[r²SCAN+U] double perovskite RuNiLa₂O₆: energy of formation = -2.60 eV/atom